Simulation summary

Formula	Symmetry	Case	Method	Remark	γ$_{surf}$ [J/m^2]
BaMn$_{2}$Bi$_{2}$	No. 139	(100)-oriented surface, 9.1 Å film	HSE06	not the ground state; doubtful: it includes the strain energy of another functional's geometry	0.7
Sc$_{4}$GaC$_{2}$Bi	No. 187	(11-20)-oriented surface, 5.0 Å film	PBEsol	-	1.6